1. Rb₂SeS₂ (Cmc2₁, orthorhombic): hybrid DFT (HSE06) theoretical band gap 2.06 eV
2. RhFe₄Ge (P4/mmm, tetragonal): DFT (r2SCAN) theoretical band gap 0.00 eV